Calculated properties

V3N2 (space group R-3c) / isotropic Eliashberg theory in PBEsol / superconducting transition temperature from isotropic Eliashberg theory 5.2 K
Ag₂PrSi₂ (space group I4/mmm, No. 139), (103) surface / r2SCAN meta-GGA / work function Φ 3.98 eV